Crystal; Space group; System; Method; Result
cubic Zn2Ti3O8; -; -; r2SCAN+U; magnetization M 0.0 Bohr magnetons per atom
Ir2Ga intermetallic; Pbam; neutral iridium vacancy, Ir-rich; r²SCAN; formation energy E_f 1.1 eV